Calculated properties

formula; space group; functional; remark; energy of mixing from InAl2As3 and GaAl2As3 in the Imm2 structure [meV/atom]
InGa3Al8As12; Cm; PBEsol+D3(BJ); doubtful: it includes the strain energy of another functional's geometry; 1.795